a-InGaZnO4 (cooling rate 270 K/ps), O atom (neighbours In at 2.12 Å (which has 4 O), In at 2.18 Å (5 O), In at 2.27 Å (5 O); 2.49 Å from the defect) with the most spin in its sphere at an O vacancy (charge +1; the missing O was bonded to 3 In and 1 Ga; nearest metals In at 1.5 Å, In at 2.1 Å, In at 2.4 Å, Ga at 2.8 Å and In at 3.6 Å) by HSE06 on r2SCAN geometries (remark: a learned potential made the glass; this form is never the stable one in HSE06) => net s spin on the atom (in its PAW sphere) 0.012 electrons, net p spin on the atom (in its PAW sphere) 0.160 electrons
amorphous phase of In-Ga-Zn-O with 1:3:2 cation stoichiometry, O atom (neighbours Ga at 1.81 Å (which has 3 O), In at 2.07 Å (5 O), In at 2.17 Å (6 O); 2.75 Å from the defect) at an O vacancy (charge +1; the missing O was bonded to 2 Ga and 1 Zn; nearest metals Ga at 1.7 Å, Ga at 1.8 Å, Zn at 2.0 Å, Ga at 2.7 Å and Zn at 3.4 Å) by HSE06 on r2SCAN geometries (remark: a learned potential made the glass; this form is never the stable one in HSE06) => net s spin on the atom (in its PAW sphere) 0.004 electrons, net p spin on the atom (in its PAW sphere) 0.039 electrons
gallium zinc oxide (amorphous, 2 Ga per 1 Zn), O atom (neighbours Ga at 1.84 Å (which has 4 O), Ga at 1.84 Å (3 O), Zn at 2.24 Å (6 O); 3.64 Å from the defect) at an O vacancy (charge +1; the missing O was bonded to 2 Ga and 1 Zn; nearest metals Zn at 1.9 Å, Ga at 2.1 Å, Ga at 2.3 Å, Ga at 3.5 Å and Zn at 3.8 Å) by r²SCAN (remark: a learned potential made the glass; this form is never the stable one in HSE06) => net s spin on the atom (in its PAW sphere) 0.003 electrons, net p spin on the atom (in its PAW sphere) 0.058 electrons
amorphous In-Ga-Zn oxide (In:Ga:Zn = 1:3:6), O atom (neighbours Ga at 1.85 Å (which has 4 O), Zn at 1.89 Å (3 O), Zn at 1.99 Å (4 O); 3.27 Å from the defect) at an O vacancy (charge +1; the missing O was bonded to 4 Zn; nearest metals Zn at 1.9 Å, Zn at 2.0 Å, Zn at 2.8 Å, Zn at 2.9 Å and Zn at 3.2 Å) by LAK on r2SCAN geometries (remark: a learned potential made the glass; this form is never the stable one in HSE06) => net s spin on the atom (in its PAW sphere) 0.004 electrons, net p spin on the atom (in its PAW sphere) 0.033 electrons
amorphous Ga2O3, Ga atom (neighbours O at 1.89, 1.90, 1.93, 1.96 and 1.99 Å; nearest metal Ga at 2.94 Å; 4.72 Å from the defect) at an O vacancy (charge +1; the missing O was bonded to 3 Ga; nearest metals Ga at 1.7 Å, Ga at 1.9 Å, Ga at 2.5 Å, Ga at 3.0 Å and Ga at 3.5 Å) by LAK on r2SCAN geometries (remark: a learned potential made the glass; this form is never the stable one in HSE06) => net s spin on the atom (in its PAW sphere) 0.003 electrons, net p spin on the atom (in its PAW sphere) 0.004 electrons, net d spin on the atom (in its PAW sphere) 0.002 electrons
gallium zinc oxide (amorphous, 5 Ga per 1 Zn), O atom (neighbours Ga at 1.86 Å (which has 4 O), Ga at 1.88 Å (4 O), Zn at 1.97 Å (4 O); H at 2.27 Å; 2.27 Å from the defect) at interstitial H (charge 0; as H on metal; nearest metals Zn at 1.8 Å, Zn at 2.3 Å, Ga at 2.5 Å, Ga at 2.9 Å and Ga at 3.1 Å) by HSE06 on r2SCAN geometries (remark: a learned potential made the glass; this form is never the stable one in HSE06) => net s spin on the atom (in its PAW sphere) 0.006 electrons, net p spin on the atom (in its PAW sphere) 0.091 electrons
amorphous phase of In-Ga-Zn-O with 3:1:1 cation stoichiometry, O atom (neighbours Zn at 2.08 Å (which has 4 O), In at 2.12 Å (5 O), In at 2.16 Å (4 O), In at 2.19 Å (6 O); 2.91 Å from the defect) at an O vacancy (charge +1; the missing O was bonded to 3 In and 1 Ga; nearest metals Ga at 1.7 Å, In at 2.2 Å, In at 2.5 Å, In at 2.9 Å and In at 3.4 Å) by LAK on r2SCAN geometries (remark: a learned potential made the glass; this form is never the stable one in HSE06) => net s spin on the atom (in its PAW sphere) 0.005 electrons, net p spin on the atom (in its PAW sphere) 0.059 electrons
indium gallium oxide (amorphous, 1 In per 2 Ga), Ga atom (neighbours O at 1.86, 1.86 and 1.88 Å; nearest metal Ga at 2.76 Å; 1.92 Å from the defect) with the most spin in its sphere at an O vacancy (charge +1; the missing O was bonded to 4 Ga; nearest metals Ga at 1.9 Å, Ga at 2.3 Å, Ga at 2.3 Å, Ga at 2.4 Å and Ga at 3.2 Å) by LAK on r2SCAN geometries (remark: a learned potential made the glass; this form is never the stable one in HSE06) => net s spin on the atom (in its PAW sphere) 0.109 electrons, net p spin on the atom (in its PAW sphere) 0.121 electrons, net d spin on the atom (in its PAW sphere) 0.008 electrons
indium gallium oxide (amorphous, 1 In per 5 Ga), Ga atom (neighbours O at 1.87, 1.87 and 1.89 Å; nearest metal Ga at 3.19 Å; 1.9 Å from the defect) with the most spin in its sphere at an O vacancy (charge +1; the missing O was bonded to 1 In and 3 Ga; nearest metals Ga at 1.9 Å, Ga at 2.2 Å, Ga at 2.3 Å, In at 2.5 Å and Ga at 3.4 Å) by HSE06 on r2SCAN geometries (remark: a learned potential made the glass; this form is never the stable one in HSE06) => net s spin on the atom (in its PAW sphere) 0.113 electrons, net p spin on the atom (in its PAW sphere) 0.082 electrons, net d spin on the atom (in its PAW sphere) 0.013 electrons
amorphous In-Ga-Zn oxide (In:Ga:Zn = 3:1:2), H atom (neighbours Ga at 1.67 Å (which has 3 O), In at 2.09 Å (4 O), In at 2.43 Å (5 O); nearest O at 2.52 and 2.60 Å) at an O vacancy holding one H (charge 0; as H on metal; the missing O was bonded to 3 In and 1 Ga; nearest metals In at 2.0 Å, Ga at 2.1 Å, In at 2.2 Å, In at 2.3 Å and Zn at 3.2 Å) by r²SCAN (remark: a learned potential made the glass; it may ionize in a larger cell; this form is never the stable one in HSE06) => net s spin on the atom (in its PAW sphere) 0.026 electrons
gallium zinc oxide (amorphous, 1 Ga per 1 Zn), Zn atom (neighbours O at 1.88, 1.90, 2.05 and 2.23 Å; nearest metal Zn at 3.01 Å; 3.4 Å from the defect) at an O vacancy holding one H (charge 0; as H on metal; the missing O was bonded to 2 Ga and 1 Zn; nearest metals Zn at 1.8 Å, Ga at 1.9 Å, Zn at 2.5 Å, Ga at 2.8 Å and Ga at 3.3 Å) by LAK on r2SCAN geometries (remark: a learned potential made the glass; this form is never the stable one in HSE06) => net s spin on the atom (in its PAW sphere) 0.002 electrons, net p spin on the atom (in its PAW sphere) 0.001 electrons, net d spin on the atom (in its PAW sphere) 0.002 electrons
amorphous phase of In-Ga-Zn-O with 1:1:2 cation stoichiometry, O atom (neighbours Ga at 1.80 Å (which has 3 O), Zn at 1.94 Å (4 O), Zn at 1.96 Å (4 O); 3.21 Å from the defect) at an O vacancy (charge +1; the missing O was bonded to 1 In, 1 Ga and 2 Zn; nearest metals Zn at 1.8 Å, Ga at 1.9 Å, In at 2.2 Å, Zn at 2.4 Å and In at 3.4 Å) by LAK on r2SCAN geometries (remark: a learned potential made the glass; it may ionize in a larger cell; this form is never the stable one in HSE06) => net s spin on the atom (in its PAW sphere) 0.003 electrons, net p spin on the atom (in its PAW sphere) 0.068 electrons